Simulation summary

| formula | space group | functional | remark | enthalpy of formation [eV atom⁻¹] |
|---|---|---|---|---|
| SrCu2Ga2 | P4/nmm | HSE06 hybrid DFT | - | -0.28 |
| GdCuGe | P63/mmc | DFT (PBEsol) | - | -0.72 |
| Sn$_4$SiGe$_3$ | R3m, No. 160 | r2SCAN meta-GGA | - | 0.11 |
| Fe3Co3Ni | I4mm | r2SCAN meta-GGA | - | -0.03 |
| Ga4GeSe3 | P2/c | DFT (PBEsol) | - | -0.30 |
| AuCs$_2$Sb | Cmcm, No. 63 | DFT (PBEsol) | - | -0.50 |
| BiAm | R$\bar{3}$m, No. 166 | DFT (PBEsol) | - | -0.61 |
| In$_{12}$Cr | Im$\bar{3}$, No. 204 | HSE06 hybrid DFT | not the ground state | 0.01 |
| Ni$_2$TiSi$_3$ | I4/mmm, No. 139 | PET-OMat-S (machine-learned potential) | - | -0.53 |
| Hg$_2$Zn$_2$STe$_3$ | R3m, No. 160 | r2SCAN meta-GGA | - | -0.39 |
| KLi3H4Se4 | P2 | PET-OMAD-S (machine-learned potential) | - | -0.61 |
| CdSbP | R3m, No. 160 | RPA@r²SCAN | doubtful: it includes the strain energy of another functional's geometry | 0.18 |